Calculated properties

formula, case, theory, remark, result
a-In-Zn-O (cation ratio In:Zn = 1:2), "O atom (bonded to 2 In and 2 Zn; 3.28 Å from the defect) at an O vacancy holding one H (charge -1; as H on metal; the missing O was bonded to 2 In and 2 Zn; nearest metals In at 1.9 Å, Zn at 2.1 Å, Zn at 2.1 Å, In at 2.2 Å and Zn at 3.5 Å)", r²SCAN, "such values missed their lab check; a learned potential made the glass; it may ionize in a larger cell; metals trap two of the electrons, and in HSE06 such forms are almost never as stable as charge +1; the sign means little, as η is near 1", nuclear quadrupole coupling constant C_Q of ¹⁷O 2.35 MHz; quadrupole asymmetry parameter η 0.93
a-In-Ga-O (cation ratio In:Ga = 1:2), "O atom (bonded to 3 In and 1 Ga at 1.87 to 2.28 Å), defect-free, quenched sample 5", r²SCAN, such values missed their lab check; a learned potential made the glass, nuclear quadrupole coupling constant C_Q of ¹⁷O 2.66 MHz; quadrupole asymmetry parameter η 0.76
"amorphous mixed oxide of indium, gallium and zinc in the atomic proportions 2:3:1", "O atom (bonded to 3 Ga; 3.72 Å from the defect) at an O vacancy holding two H (charge +2; as one H on metal and a hydroxyl; the missing O was bonded to 1 In and 2 Ga; nearest metals Ga at 1.8 Å, In at 2.2 Å, Ga at 2.5 Å, Ga at 3.4 Å and Ga at 3.8 Å)", HSE06 on r2SCAN geometries, such values missed their lab check; a learned potential made the glass, nuclear quadrupole coupling constant C_Q of ¹⁷O 6.47 MHz
"amorphous mixed oxide of indium, gallium and zinc in the atomic proportions 1:2:1", "O atom (bonded to 2 In, 1 Ga and 1 Zn; 3.12 Å from the defect) at an O vacancy (charge 0; the missing O was bonded to 2 Ga and 1 Zn; nearest metals Zn at 1.6 Å, Ga at 1.7 Å, Ga at 2.3 Å, Ga at 2.8 Å and Zn at 3.7 Å)", LAK on r2SCAN geometries, such values missed their lab check; a learned potential made the glass, nuclear quadrupole coupling constant C_Q of ¹⁷O 1.68 MHz
a-In-Zn-O (cation ratio In:Zn = 5:1), "O atom (bonded to 4 In; 3.18 Å from the defect) at an O vacancy (charge +2; the missing O was bonded to 3 In; nearest metals In at 2.3 Å, In at 2.5 Å, In at 3.0 Å, In at 3.6 Å and In at 3.7 Å)", HSE06 on r2SCAN geometries, such values missed their lab check; a learned potential made the glass; includes a lasting rearrangement of the glass, nuclear quadrupole coupling constant C_Q of ¹⁷O 3.75 MHz
amorphous Ga-Zn oxide (Ga:Zn = 2:1), "O atom (bonded to 2 Ga and 1 Zn; 2.83 Å from the defect) at interstitial H (charge -1; as H on metal; nearest metals Ga at 1.7 Å, Ga at 1.8 Å, Zn at 2.7 Å, Zn at 3.0 Å and Ga at 3.1 Å)", LAK on r2SCAN geometries, such values missed their lab check; a learned potential made the glass; usually not the lowest form at this charge, nuclear quadrupole coupling constant C_Q of ¹⁷O 5.04 MHz
a-In-Ga-O (cation ratio In:Ga = 1:5), "O atom (bonded to 3 Ga; 2.79 Å from the defect) at an O vacancy holding one H (charge -1; as H on metal; the missing O was bonded to 1 In and 2 Ga; nearest metals Ga at 1.4 Å, Ga at 1.6 Å, In at 2.4 Å, Ga at 2.8 Å and Ga at 3.4 Å)", r²SCAN, "such values missed their lab check; a learned potential made the glass; metals trap two of the electrons, and in HSE06 such forms are almost never as stable as charge +1", nuclear quadrupole coupling constant C_Q of ¹⁷O 5.70 MHz; quadrupole asymmetry parameter η 0.22
"amorphous mixed oxide of indium, gallium and zinc in the atomic proportions 3:1:1", "O atom (bonded to 1 In and 2 Ga; to 2 In and 2 Ga without the defect; 3.05 Å from the defect) at an O vacancy holding one H (charge +1; as H on metal; the missing O was bonded to 2 In and 1 Ga; nearest metals Ga at 1.8 Å, In at 2.1 Å, In at 2.6 Å, In at 3.2 Å and In at 3.7 Å)", LAK on r2SCAN geometries, such values missed their lab check; a learned potential made the glass, nuclear quadrupole coupling constant C_Q of ¹⁷O 4.75 MHz